Computed values

α-Al₂O₃, (Ge_Al + Oᵢ) complex, defect charge 0, electron spin 1/2, point symmetry ~C1 | hybrid DFT (HSE06) (remark: this charge is never the stable one) | net unpaired spin on all aluminum atoms combined: -0.01 electrons | net unpaired spin on all germanium atoms combined: -0.01 electrons | net unpaired spin on all oxygen atoms combined: 1.02 electrons
wurtzite AlN, (Li_Al + Y_Al) complex, q = -1, S = 1/2, approximate Cs symmetry | PBEsol on HSE06 geometries | net unpaired spin on all aluminum atoms combined: 0.03 electrons | net unpaired spin on all lithium atoms combined: 0.02 electrons | net unpaired spin on all nitrogen atoms combined: 0.94 electrons | net unpaired spin on all yttrium atoms combined: 0.02 electrons